HSE06 ΔSCF on r²SCAN+rVV10 geometries gives a surface Hf atom (bonded to 6 O, and to Cl of the adsorbate; 1.4 Å below the adsorbate-free surface's top heavy atom; one of 4 alike) beside reacted WCl6 (split into Cl5W (on Hf and O) and Cl (on Hf)) on bare monoclinic HfO2(-111) (coverage 0.76 per nm²) (remark: its lab check passed, but had no case like this; other products may be lower; less sure for a transition metal in a compound) a Hf 4f7/2 binding energy shift relative to the substrate peak of -0.02 eV.
PBEsol ΔSCF on r²SCAN+rVV10 geometries gives a Hf atom (bonded to 4 O, and to O of the surface) of intact adsorbed Hf(OMe)4 on amorphous Si2N2O with 1.7 NH2, 3.4 OH and 3.4 NH per nm² (coverage 0.85 per nm²) (remark: not checked against measurements; one small patch, and a learned potential made the glass; the surface is metastable, as it has a lower form; less sure for a transition metal in a compound) a core-level Hf 4f7/2 binding-energy shift relative to Hf bonded to 4 O in gaseous Hf(OMe)4 of -0.30 eV.
r²SCAN ΔSCF on r²SCAN+rVV10 geometries predicts that a Hf atom (bonded to 3 N and 5 C, and to Ge of the surface) of intact adsorbed HfCp(NMe2)3 on (100)-oriented Si0.5Ge0.5 with a bare surface (tilted dimers, p(2×2) superstructure) (coverage 0.82 per nm²) (remark: not checked against measurements; one random arrangement of the alloy; partly dissociated, with a bond stretched by over 18%; at best metastable, as a reacted form is lower; less sure for a transition metal in a compound) has a ΔBE(Hf 4f7/2) relative to Hf bonded to 3 N and 5 C in HfCp(NMe2)3(g) of 0.37 eV, an initial-state part of the Hf 4f7/2 shift (relative to Hf bonded to 3 N and 5 C in gaseous HfCp(NMe2)3) of 1.99 eV and a final-state (screening) part of the Hf 4f7/2 shift (relative to Hf bonded to 3 N and 5 C in gaseous HfCp(NMe2)3) of -1.62 eV.
r²SCAN ΔSCF on r²SCAN+rVV10 geometries gives a Hf atom (bonded to 4 Cl, and to 2 O of the surface) of intact adsorbed HfCl4 on clean β-Ga2O3(010) surface (coverage 0.73 per nm²) (remark: not checked against measurements; the surface is metastable, as it has a lower form; at best metastable, as a reacted form is lower; a bond of the surface opens; less sure for a transition metal in a compound) a Hf 4f7/2 core-level shift with respect to Hf bound to 4 Cl atoms in gaseous HfCl4 of -1.19 eV, an initial-state contribution to the Hf 4f7/2 core-level shift relative to Hf bonded to 4 Cl in gas-phase HfCl4 of 0.00 eV and a Hf 4f7/2 final-state shift (screening part only) vs. Hf bonded to 4 Cl in HfCl4(g) of -1.19 eV.
HSE06 ΔSCF on r²SCAN+rVV10 geometries predicts that a Hf atom (bonded to 4 N, and to O of the surface) of intact adsorbed Hf(NEt2)4 on am-SiO2 with a surface F concentration of 4.1 at./nm² (coverage 0.69 per nm²) (remark: not checked against measurements; one small patch, and a learned potential made the glass; the surface is metastable, as it has a lower form; less sure for a transition metal in a compound) has a core-level Hf 4f7/2 binding-energy shift (relative to Hf bonded to 4 N in gaseous Hf(NEt2)4) of 1.15 eV.
HSE06 ΔSCF on r²SCAN+rVV10 geometries predicts that a Hf atom (in a molecule with no bond to the surface; bonded to 4 O) of intact adsorbed Hf(OtBu)4 on hydroxylated alpha-phase Al2O3 (0001) with 15.3 × 10¹⁴ bridging OH groups per cm² (coverage 0.73 per nm²) (remark: not checked against measurements; less sure for a transition metal in a compound) has a core-level Hf 4f7/2 binding-energy shift (relative to Hf bonded to 4 O in gaseous Hf(OtBu)4) of -0.51 eV.